At the DFT-PBEsol level, F grain-boundary diffusion in the (11-24)[1-100] symmetric tilt GB of HCP Ru (remark: the same calculation in r2SCAN missed its lab check) shows a segregation energy relative to the most stable site in bulk Ru (negative = favourable) of -1.96 eV.